DFT results

[transition-state theory on rev-vdW-DF2//r2SCAN+rVV10] clean (110) surface of molybdenum, reaction [C4H10O3P]* + Ru(tmm)(CO)3 → [C4H10O3P]Ru(tmm)(CO)2* + CO (Ru(tmm)(CO)3 = tricarbonyl(trimethylenemethane)ruthenium) at a full inhibitor layer of butylphosphonic acid (bound by BuPO3H2 → PC4H10O3* + ½ H2; 5.9 per nm²), less one molecule per cell,, A = 1.54 nm², P = 10 Pa (remark: not checked against measurements; from a constrained structure, not a true saddle; the reference layer relaxed to a lower form; with estimated vibrations): Arrhenius activation energy of the surface reaction starting from the adsorbed state at 250 °C = 5.20 eV, log10 k_fwd (k_fwd in s⁻¹, adsorbed reactant) at 250 °C = -39.3, log10 of the fraction of impinging molecules that react at 250 °C = -54.7
[DD-r2SCAN] baddeleyite-type HfO2, substitutional Pd impurity at the Hf site (Pd(Hf)), lowest-energy configuration for each charge state (remark: not checked against measurements): relaxation volume in charge state -1 with the Fermi level at the valence band maximum = 4.1 Å³, V_rel (q = -1, EF = CBM) = 2.8 Å³
[r2SCAN meta-GGA] orthorhombic Hf0.5Zr0.5O2 film between (001)-oriented tungsten electrodes, with 6.0 extra oxygen atoms per square nanometer, W atom (bonded to 1 O at 2.09 Å and 10 W at 2.73 to 3.23 Å; bonded to the added O; 3.1 Å into the electrode from the electrode's outer plane that the polarization points towards) at interstitial O (3.0 Å into the electrode from the electrode's outer plane that the polarization points towards) in a stack (remark: one small model of the interface; the stack has a lower, rebuilt form): q_Bader(W) in the ground state = 0.24 e
[rev-vdW-DF2] gaseous Ga2(C7H17N2)2Cl2H2 (C7H17N2 has SMILES CN(C)CC(C)(C)C[NH-]), from the crystal with space group P21/c, 2 formula units per primitive cell: permanent dipole moment = 0.00 D, ⟨Ga–Cl⟩ = 2.250 Å, ⟨Ga–N⟩ = 2.166 Å
[HISS] F on O's site in amorphous In-Ga-Zn oxide (In:Ga:Zn = 10:1:1), at an O site originally bonded to In at 2.09 Å, In at 2.15 Å, In at 2.18 Å, Fermi level at the conduction band minimum, against ½F2 and ½O2 (remark: a learned potential made the glass; not checked against measurements; one site in one model): E^f (q = +1) = -1.14 eV
[rev-vdW-DF2//r2SCAN+rVV10] amorphous WO3 with 4.1 OH per nm² (a model of tungsten's native oxide), MoO2Cl2 adsorbed on a full inhibitor layer of butanethiol (bound by BuSH + OH* → C4H9S* + H2O; 4.1 per nm²), less one molecule per cell,, 1.46 nm² cell (remark: not checked against measurements; includes a rearrangement of the surface; one patch of a glass that a learned potential made): ΔE_ads for the molecularly adsorbed state (negative = stable) = -0.74 eV
[r2SCAN+rVV10] Sr-doped tetragonal (P42/nmc) ZrO2 with Sr on 3.12% of cation sites and compensating vacancies on 1.56% of O sites, εxx = εyy = -2% referred to the polar phase's (001) plane, this phase's own lowest-energy orientation, one SQS realization, Zr31SrO63: V/N_cation = 33.56 Å³, in-plane film stress, averaged over the two in-plane directions (tensile > 0) = -3.3 GPa
[a mean-field microkinetic model on r2SCAN+rVV10//rev-vdW-DF2 (worse than guessing on published processes)] thermal ALD of Rh on Rh(211) from RhCp(CO)2, then HCOOH, doses: 10 Pa for 2 s then 100 Pa for 10 s, with 5 s purges (remark: this model missed its lab check; every site acts as a step edge in the model; the precursor already loosens a ligand as it lands; the model has no sink for the precursor's carbon, so any that stays limits growth; the slab's lower magnetic state isn't used; no growth of Rh, with solid C favoured; that may be false, as this functional puts deposition too far uphill): net Rh gain per ALD cycle at a substrate temperature of 100 °C = 0.00 atoms/nm², net Rh gain per ALD cycle at a substrate temperature of 200 °C = 0.00 atoms/nm², net Rh gain per ALD cycle at a substrate temperature of 300 °C = 0.00 atoms/nm²